Computed values

wurtzite GaN, Va_N–Cd_Ga, charge +1, spin 1/2, about Cs symmetry, nucleus: Ga with 4 N at 1.93 to 1.99 Å, 5.16 Å from the atom with the most spin
functional: PBEsol on HSE06 geometries
remark: this charge is never the stable one
⁶⁹Ga quadrupole coupling constant: 13.5 MHz
Voronoi atomic spin population ρ: 0.004 electrons

beta-Ga₂O₃ (#12), Mo_Ga, charge 0, spin 3/2, on the Ga site with 6 O at a mean 2.00 Å, about Cs symmetry, nucleus: Ga with 4 O at 1.83 to 1.87 Å, 3.43 Å from the atom with the most spin, mean of 2 alike
functional: HSE06
⁶⁹Ga quadrupole coupling constant: 15.1 MHz
quadrupole asymmetry parameter: 0.68
Voronoi atomic spin population ρ: 0.003 electrons
s-orbital spin population in the atom's PAW sphere: 0.002 electrons
p-projected spin magnetization within the atom's PAW sphere: 0.002 electrons